Calculated properties

According to r2SCAN+rVV10, cubic Si(110) covered by scheelite-type CaZnF4(001), fit 4 has an ideal work of separation of 1.31 J/m², a shortest film–substrate distance of 1.67 Å and an interface dipole potential of -0.574 eV. According to r2SCAN meta-GGA, Cu3Fe/ZrO2 (remark: a learned potential made the glass) has a metal work function after separation from the dielectric of 4.26 eV and an unrelaxed work of separation of 1.25 J/m². According to r2SCAN+rVV10, bilayer Cr3Te4 has a layer-breathing force constant per unit area (Kz) of 48.9 GPa/nm, an interfacial shear stiffness of 17.5 GPa/nm and a vertical separation Δz from the lower layer's top atom to the upper layer's bottom atom of 3.16 Å. At the r2SCAN+rVV10 with HSE06 band edges level, a rhombohedral TlBiS2(10-14)/cubic GaAs(110) stack, fit 3 shows a valence-band offset (film minus the substrate) of -0.0435 eV and a conduction-band offset (film minus the substrate) of -0.953 eV. According to r2SCAN+rVV10, SiTe (Cmc2_1) has a magnetic moment of 0.00 μB/atom. At the r2SCAN+rVV10 level, orthorhombic CsCuO(100) covered by HfO2(010) (Pbca), fit 2 shows an ideal work of separation of 1.11 J/m², a shortest film–substrate distance of 2.00 Å and an interface dipole potential of 2.03 eV. At the r2SCAN+rVV10 level, monoclinic HfSe3(101) covered by fergusonite NdNbO4(010) shows an ideal work of separation of 0.515 J/m², a shortest film–substrate distance of 2.29 Å and an interface dipole potential of -0.711 eV. According to r2SCAN+rVV10, Pm-3m ScAl3(100) on I-42d MgGeP2(001) has a shortest film–substrate distance of 2.34 Å. According to r2SCAN+rVV10, Fm-3m NiO(100) on P4/nmm PbBrF(001) has an ideal work of separation of 0.418 J/m², a shortest film–substrate distance of 3.07 Å and an interface dipole potential of 0.390 eV. At the r2SCAN meta-GGA level, Sn3Hf on amorphous Al2O3 (remark: a learned potential made the glass) shows a metal work function after separation from the dielectric of 4.29 eV and an unrelaxed work of separation of 0.626 J/m². At the r2SCAN+rVV10 level, cubic TlBr(110) covered by cubic Ca(110) (remark: this method failed a lab check: work of separation) shows an ideal work of separation of 1.01 J/m². According to r2SCAN+rVV10, Pm-3m KTaO3(110) on Fm-3m SrF2(110) has an ideal work of separation of 0.894 J/m², a shortest film–substrate distance of 2.45 Å and an interface dipole potential of 1.50 eV. At the r2SCAN+rVV10 with HSE06 band edges level, a rhombohedral RbLuO2(10-14)/cubic BaZrO3(110) stack shows a valence-band offset (film minus the substrate) of 0.748 eV and a conduction-band offset (film minus the substrate) of 1.24 eV. According to r2SCAN+rVV10 with HSE06 band edges, an orthorhombic BaSiO3(001)/hexagonal MoTe2(0001) stack has a valence-band offset (film minus the substrate) of -1.42 eV and a conduction-band offset (film minus the substrate) of 3.83 eV. According to r2SCAN+rVV10, a film of Al3Sc(111) on Sn-terminated 211 MAX-type Zr2SnC(0001) has an ideal work of separation of 2.10 J/m², an effective work of adhesion min(W_sep, 2γ_metal) of 2.10 J/m², a contact angle θ of 66.5 ° and an interlayer distance at the interface of 2.50 Å. According to r2SCAN+rVV10, orthorhombic BaNb2O6(010) covered by wolframite InNbO4(110), fit 2 has an ideal work of separation of 1.50 J/m², a shortest film–substrate distance of 1.82 Å and an interface dipole potential of -0.829 eV. At the r2SCAN+rVV10 with HSE06 band edges level, a cubic TiN(100)/cubic GaP(110) stack (remark: this method failed a lab check: a barrier's change between two metals on one substrate) shows a barrier height ΦBn of 1.04 eV and a barrier height ΦBp of 1.17 eV. According to r2SCAN with HSE06 band edges, a film of BaGe on Si(100) has a barrier height ΦBn of 0.134 eV and a barrier height ΦBp of 0.985 eV. At the r2SCAN+rVV10 level, cubic Ca(100) covered by cubic RuAl(100) shows an ideal work of separation of 2.79 J/m², a shortest film–substrate distance of 2.69 Å and a CPD of 1.49 eV. According to r2SCAN+rVV10, hexagonal Mg(10-10) covered by tetragonal TaAs(103) has an ideal work of separation of 1.49 J/m², a shortest film–substrate distance of 2.51 Å and a CPD of 1.24 eV. According to r2SCAN+rVV10, rhombohedral RbHoS2(11-20) covered by tetragonal PrSF(001), fit 2 has an ideal work of separation of 0.576 J/m², a shortest film–substrate distance of 2.77 Å and an interface dipole potential of 1.24 eV. According to r2SCAN+rVV10, Fm-3m Al(110) on P63/mmc BaAgP(10-12), fit 3 has a shortest film–substrate distance of 2.41 Å and an interface dipole potential of 1.24 eV. According to r2SCAN+rVV10, Fm-3m PbSe(100) on F-43m CdS(110) has an ideal work of separation of 0.394 J/m², a shortest film–substrate distance of 2.86 Å and an interface dipole potential of -0.769 eV. According to r2SCAN+rVV10 with HSE06 band edges, R-3m Ba3V2O8(0001) on C2/c Ta2O5(100) has a valence-band offset (film minus the substrate) of 3.44 eV and a conduction-band offset (film minus the substrate) of 4.10 eV. According to r2SCAN+rVV10, orthorhombic Ba2ZnBi2(010) covered by fcc Ag(111) has a shortest film–substrate distance of 3.01 Å and an interface dipole potential of 1.95 eV. At the r2SCAN with HSE06 band edges level, Cd3Ti on amorphous Al2O3 (remark: a learned potential made the glass; doubtful) shows a barrier height ΦBp of 4.63 eV. According to r2SCAN+rVV10, Pm-3m KZnF3(100) on Fd-3m Si(100) has an ideal work of separation of 0.956 J/m², a shortest film–substrate distance of 1.92 Å and an interface dipole potential of -1.60 eV. At the r2SCAN+rVV10 level, zinc-blende AlSb(110) covered by tetragonal Sm2O2Te(103) shows an ideal work of separation of 0.908 J/m², a shortest film–substrate distance of 1.82 Å and an interface dipole potential of -1.63 eV. At the r2SCAN meta-GGA level, a (010) slab of ZrFe4Si2 (Pnnm) shows a workfunction of 3.82 eV. At the r2SCAN+rVV10 with HSE06 band edges level, a tetragonal BaHfN2(001)/monoclinic Ga2O3(100) stack shows a valence-band offset (film minus the substrate) of 2.71 eV and a conduction-band offset (film minus the substrate) of 0.681 eV. At the r2SCAN+rVV10 with HSE06 band edges level, a tetragonal BaTiO3(110)/orthorhombic NiFe2O4(100) [spinel (110)] stack shows a valence-band offset (film minus the substrate) of -0.890 eV and a conduction-band offset (film minus the substrate) of -0.118 eV. At the r2SCAN+rVV10 level, Fm-3m ScAs(100) on Fddd TiGe2(111) shows an ideal work of separation of 0.945 J/m², a shortest film–substrate distance of 2.47 Å and a CPD of -0.117 eV.